A neutral Ti-site vacancy in N4Nb2TaTi in P3m1 (+1.5% biaxial (0001) strain, 32-atom supercell, elemental reference states) was studied in r2SCAN, where its formation energy equals 2.9 eV. Within PBE+D3(BJ), a neutral S-on-Nb antisite defect in MoNbS4 in P-6m2 (24-atom simulation cell, with respect to the elemental phases) is found to have a formation energy of 4.7 eV. Within r²SCAN+D4, a neutral As-site vacancy (site 2 of 5) in As5Ga3In3Sb in P3m1 (48-atom simulation cell, with respect to the elemental phases) (remark: doubtful: it includes the strain energy of another functional's geometry) is found to have a formation energy of 3.2 eV. Within PET-OMat-S (machine-learned potential), a neutral Al-site vacancy in AlCuSe4Si in I-4 (35-atom simulation cell, with respect to the elemental phases) is found to have a formation energy of 3.5 eV. A neutral N-site vacancy (next to 6 Sc) in ordered Sc0.75Al0.25N in Pm-3m (32-atom simulation cell, with respect to the elemental phases) was studied in MACE-MPA-0+D3(BJ) (machine-learned potential), where its formation energy equals 3.8 eV. Neutral interstitial F in LiMgN in Imm2 (-2.4% biaxial (110) strain, 24-atom supercell, elemental reference states) was studied in SevenNet-l3i5 (machine-learned potential), where its formation energy equals -1.9 eV. A neutral N vacancy (site 6 of 6) in ZnAl6SiN8 in Pm (32-atom cell, from the pure elements) was studied in r2SCAN (remark: doubtful: it includes the strain energy of another functional's geometry), where its formation energy equals 6.5 eV. A neutral Ba-site vacancy in Ba2O6TiZr in Fm-3m (40-atom simulation cell, with respect to the elemental phases) was studied in PBEsol, where its formation energy equals 8.9 eV.